| Formula | Symmetry | System | Functional | Remark | Result | expt. |
|---|---|---|---|---|---|---|
| SrYPtGa | #38 | - | DFT-PBEsol | without LO-TO splitting | highest zone-center phonon 178 cm-1 | - |
| Ba2Cu3S5 | #65 | - | DFT-r2SCAN | without LO-TO splitting | highest zone-center phonon 351 cm-1 | - |
| MgB2C2 | Pnnm | - | DFT-r2SCAN | without LO-TO splitting | highest zone-center phonon 1166 cm-1 | - |
| In5GaAs3Bi3 | P3m1 | on the lattice of In5GaAs3Sb3 | DFT-r2SCAN | - | calculated band gap 0.00 eV | - |
| Ga2AsSb | Cm | -3% uniaxial strain along [100] | DFT-PBEsol | doubtful: the gap is so narrow that the bands may be crossed or inverted | calculated band gap 0.11 eV | unstrained GaAs0.5Sb0.5 (alloy, F-43m): band gap 0.81 eV |
| TaVMoRu | #99 | +1% biaxial strain in the (100) plane | DFT-HSE06 | without LO-TO splitting | highest zone-center phonon 327 cm-1 | - |
| WMoPt2 | P4/mmm | on the lattice of WMoRh2 | PBEsol+DMFT | - | largest lasting moment of a d shell in the paramagnet 0.154 μB; largest instantaneous moment of a d shell 1.766 μB; mass enhancement of the quasiparticles 1.068 | - |
| Au2HgGeTeSSe2 | #1 | - | DFT-r2SCAN | doubtful: it relaxed to a cell whose proportions differ from the given one's by over 8% | volume 27.1 Å³/atom | - |
| BeInAlSe4 | I-4 | - | r²SCAN+D3(BJ)-ATM | doubtful: it includes the strain energy of another functional's geometry | formation energy -0.87 eV/atom | - |
| ScInN2 | #166 | - | DFT-r2SCAN | - | volume 12.1 Å³/atom | - |
| W3MoCo2 | #42 | on the lattice of Nb3MoCo2 | DFT-HSE06 | - | density of states within about 0.2 eV of the Fermi level 0.647 states/eV per atom | - |
| ZrZnGa2 | #123 | at 1.5 GPa | DFT-HSE06 | - | density of states within about 0.2 eV of the Fermi level 0.217 states/eV per atom; mean Fermi velocity 9.793 10⁵ m/s | - |
| VWRhPt | #47 | +1.5% shear strain between [100] and [001] | DFT-HSE06 | - | calculated band gap 0.00 eV | - |
| BaIrSiO6 | #149 | - | DFT-PBEsol | - | magnetic moment 0.14 μB/atom | - |
| Ti2VC3 | #164 | - | DFT-PBEsol | - | density of states within about 0.2 eV of the Fermi level 0.334 states/eV per atom; shear modulus (Hill average) 209.9 GPa; Young's modulus (Hill average) 506.6 GPa; elastic constant C11 561.5 GPa; elastic constant C12 141.3 GPa; elastic constant C13 160.1 GPa | - |
| gamma-TiCu | - | -3% biaxial strain in the (110) plane | r²SCAN-L | - | density of states within about 0.2 eV of the Fermi level 0.572 states/eV per atom; mean Fermi velocity 3.944 10⁵ m/s; energy relative to the unstrained cell 25.68 meV/atom; mean in-plane stress, positive in tension -9.916 GPa | - |